First-principles data

Q: What does DFT-PBEsol give for Al3 As1 Sb2 (P3m1)?
A: The min. optical phonon freq. at Γ (imag. as negative) is 44.77 cm⁻¹.

Q: What does DFT-PBE give for Ge1 O4 Sn1 (Cmmm)?
A: The min. optical phonon freq. at Γ (imag. as negative) is 120.0 cm⁻¹.

Q: What does MACE-MPA-0 (machine-learned potential) give for cubic CsPbF3 (Pm-3m) (biaxially strained by -2% in the (001) plane)?
A: The min. optical phonon freq. at Γ (imag. as negative) is -62.99 cm⁻¹.

Task: estimate the PET-OMAD-S (machine-learned potential) result for As5 Ga1 In4 (I-4m2).
Answer: min. optical phonon freq. at Γ (imag. as negative) 42.15 cm⁻¹